r²SCAN+rVV10 run on thiophene adsorbed on β-Si3N4(0001) with 6.0 F and 6.0 NH per nm², 0.67 intact molecules per nm² finished: shortest hydrogen bond (N-H···S, from the surface's H to the acceptor) = 2.61 Å
r²SCAN+rVV10 run on a vacancy of O at the 180° domain wall on (010) in polar orthorhombic (Pca21) Hf0.5Zr0.5O2, with the tetragonal pattern reversed and the polar layers in register, which is locally Pbca, cations ordered in planes that alternate along c, charge +1, defect at (0.25, 0.75, 0.25) of the non-polar parent's cell, 3-fold O site, one defect per 53 Å² of wall (remark: not checked against measurements; uncorrected for its images' field, which can attract the wall) finished: binding energy to the wall (positive if they attract) = 0.000 eV, size of its energy difference between the two domains = 0.000 eV
HSE06-D3(BJ)//r²SCAN+rVV10 with a ωB97M-V cluster correction run on α-cristobalite SiO2(101) with 4.9 NH2 per nm², reaction N-H* + SiH3(NiPr2) → N-SiH3* + HNiPr2 (first ligand exchange), 1.63 nm² cell (remark: r2SCAN+rVV10 missed its lab check on barriers; the surface is metastable, as it has a lower form) finished: activation barrier (from the adsorbed state) = 1.42 eV, transition-state energy (relative to the separated reactants) = 0.73 eV, reverse barrier (from the adsorbed products) = 1.39 eV, overall barrier (largest rise from any state to a later one, desorption included) = 1.42 eV
harmonic transition-state theory on rev-vdW-DF2 run on reaction CH₂CH₂OH* + O* → CHCH₂OH* + OH* on the Ru(0001) surface (remark: this method missed its lab check on barriers) finished: log10 of the forward rate constant in s⁻¹ (200 °C, per site at unit coverages) = -0.5, log10 of the forward rate constant in s⁻¹ (300 °C, per site at unit coverages) = 2.0, log10 of the forward rate constant in s⁻¹ (400 °C, per site at unit coverages) = 3.7, log10 of the backward rate constant in s⁻¹ (300 °C, per site at unit coverages) = 5.0
TASK run on missing O atom with S added, near the boundary of amorphous Al₂O₃ on amorphous InGaZnO₄, d_int = 0.4 Å (in a-Al₂O₃, from interface #2) (remark: one site in one model; shallow levels aren't counted; includes a wider rearrangement of the stack; its depth differs with its charge) finished: stable charge with the Fermi level at the VBM of amorphous InGaZnO4 = 4 e, stable charge with the Fermi level at the CBM of amorphous InGaZnO4 = 0.00 e
optB88-vdW//rev-vdW-DF2 run on MoO2Br2 adsorbed on Mo(110) precovered with 5.3 Br per nm², 1.12 nm² cell (remark: the same calculation in rev-vdW-DF2 missed its lab check on clean surfaces; the layer rearranges into a higher form than its reference, and a lower one may exist; it may split as it lands) finished: change in adsorption energy from the clean surface (positive if weaker) = 1.85 eV
B2GP-PLYP-D3(BJ)//ωB97X-D3(BJ) run on gas-phase bond fission of WHCl₄ yielding WCl₄ + H (remark: not checked against measurements) finished: bond dissociation energy at 0 K = 1.88 eV
HSE06 on r²SCAN geometries run on low-density non-crystalline InGaZnO₄ (mass density 5.53 g/cm³), Zn atom (neighbours O at 1.90, 1.96, 1.98 and 2.05 Å; nearest metal Zn at 3.07 Å; 2.46 Å from the defect) at interstitial H (charge +1; as a hydroxyl; nearest metals Zn at 2.5 Å, Zn at 2.5 Å, In at 2.8 Å, Zn at 3.4 Å and In at 3.5 Å) (remark: such values missed their lab check; a learned potential made the glass) finished: quadrupole coupling C_Q of ⁶⁷Zn = -19.5 MHz, field-gradient asymmetry η = 0.18
PBEsol run on rutile TiO2 with 1 Ge for Ti in 8 formula units, (101) film clamped to the lattice of RuO2, space group P-1, the ideal rutile cell's axes, single domain at 0 K and fixed strain (remark: the same calculation in r2SCAN+rVV10 missed its lab check; undoped rutile TiO2 comes out much too soft) finished: permittivity between fields of ±1 MV/cm (normal to the film) = 159, polarization induced by 1 MV/cm (normal to the film) = 13.99 μC/cm², energy density stored at 1 MV/cm (normal to the film) = 6.68 J/cm³
r²SCAN+rVV10 run on AlCl₃ on the fully Si–OH terminated Si(111) surface, 0.87 intact molecules per nm² (remark: not checked against measurements; an idealized termination) finished: adsorption energy (against half a free Al2Cl6 molecule) = -1.21 eV
ωB97M-V//r²SCAN+rVV10 run on SnF₄ surface with (001) orientation, reaction SnCl2* + 2 F* → Sn vacancy + SnF2Cl2(g) at a top Sn atom (originally bonded to 6 F), simulation cell with a 1.65 nm² cross-section parallel to the surface (remark: not checked against measurements; a state may be metastable) finished: desorption energy of the etch product = 3.42 eV
PBE0-D3(BJ)//ωB97X-D3(BJ) run on F-atom loss on electron ionization of gaseous HfF₃(NH₂) (products: HfF₂(NH₂)⁺ + F + 2 e⁻) (remark: not checked against measurements) finished: thermochemical threshold energy at 0 K = 13.93 eV
r2SCAN run on amorphous In-Zn mixed oxide with a molar In-to-Zn ratio of 1:2, O atom (bonded to 1 In and 2 Zn at 1.94 to 2.03 Å), non-defective cell, melt-quench realization 1 (remark: such values missed their lab check; a learned potential made the glass) finished: quadrupole coupling C_Q of ¹⁷O = 3.71 MHz, field-gradient asymmetry η = 0.59
r²SCAN + transition-state theory with r²SCAN vibrations run on orthorhombic zirconium silicide (ZrSi) [Cmcm], zirconium–silicon divacancy (remark: this method missed its lab check on diffusion in compounds) finished: log10 of the defect's own diffusion coefficient in cm²/s at 300 °C (along a) = -19.3
LAK on r²SCAN geometries run on As-doped 3C-SiC (F-43m, 7.6×10²⁰ cm⁻³, 1.56% of Si sites substituted), neutral dopants on a regular lattice, r2SCAN cell of the dopant-free crystal, SOC off (remark: not checked against measurements) finished: Fermi level above the conduction band edge = 0.406 eV
PBEsol ΔSCF on r²SCAN+rVV10 geometries run on a-Ta₂O₅ with OH coverage of 4.7 nm⁻², surface O atom (bonded to 2 Ta; 3.0 Å below the surface's top heavy atom; one of 10 alike) (remark: its lab check passed, but had no case like this; one small patch, and a learned potential made the glass; the surface is metastable, as it has a lower form) finished: core-level O 1s binding energy (from the vacuum level, calibrated to one measured line) = 535.36 eV, core-level O 1s binding-energy shift (relative to the substrate's own line) = 0.02 eV
r²SCAN+rVV10 run on hydroxylated monoclinic HfO2(-111), with 2.3 terminal OH and 2.3 bridging OH per nm², band of the torsion of OH bonded to Hf (mixed with the bend of OH bonded to two Hf; one mode per cell) at the reacting site after the step (O)2HfCl2* + H2O → (O)2HfCl(OH)* + HCl (earlier: HfCl4 binds at O-H and loses Cl as HCl, then the grafted group loses Cl as HCl to another O-H), 1.3 nm² cell (remark: the product may have lower forms) finished: share of the named motion in the band = 55 %
PBE0-D3(BJ)//ωB97X-D3(BJ) run on ion-pair production in the gas phase (e + As(O)H₂ → AsH₂⁺ + O⁻ + e) (remark: not checked against measurements) finished: thermochemical threshold energy at 0 K = 11.43 eV
r²SCAN+SOC run on cubic Sr-Pb compound SrPb₃ [Pm3̄m], r2SCAN-relaxed structure (remark: the lattice has imaginary phonons at 295 K in one or more functionals) finished: product ρλ of resistivity and mean free path (constant mean free path) = 30.3 ×10⁻¹⁶ Ω m²
PBE0-D3(BJ)/SMD//B3LYP-D4 run on the aqueous oxidation of the In-Sb bond of In(OH)2(H2O)-SbH2 (a cluster model of InSb) by Br2, 3 further explicit waters, etchant at 1 mol/L (remark: this method missed its lab check; includes the metal's uptake of water; the metal may hold too few waters) finished: Gibbs energy of the reactant complex relative to the separated reactants (25 °C) = -13.0 kJ/mol, Gibbs energy of the product complex relative to the separated reactants (25 °C) = -265.6 kJ/mol
optB88-vdW//r²SCAN+rVV10 run on hydroxylated ZrO₂(1̄11) in the monoclinic phase, with 4.5 bridging OH/nm², reaction O-H* + MoO2Cl2 → O-MoO2Cl* + HCl at a full inhibitor layer of butanethiol (bound by BuSH + OH* → C4H9S* + H2O; 3.0 per nm²), less one molecule per cell,, cell footprint 1.33 nm² (remark: not checked against measurements; the separated products may be too high) finished: reaction energy (from the separated reactants to the separated products) = -0.47 eV
r²SCAN+rVV10//rev-vdW-DF2 run on *CH₃C(O)CHCCHCH → *CH₃C(O)CHCCHC + *H over Ir(111) (remark: the same calculation in rev-vdW-DF2 missed its lab check) finished: activation barrier from the adsorbed reactant = 0.50 eV
B2GP-PLYP-D3(BJ)//ωB97X-D3(BJ) run on dissociative electron attachment to gas-phase Ni(PF₃) giving PF₃⁻ and Ni (remark: not checked against measurements; the double hybrid and the other functionals disagree) finished: thermochemical threshold energy at 0 K = 2.78 eV
r²SCAN-D4/SMD//B3LYP-D4 with 12 explicit outer waters run on aqueous half-reaction [MoOCl(OH)2(H2O)2] + H⁺ + e⁻ ⇌ [MoCl(OH)3(H2O)2] (remark: the method's mean absolute error on like measurements is 0.30 V) finished: standard reduction potential vs SHE = -0.41 V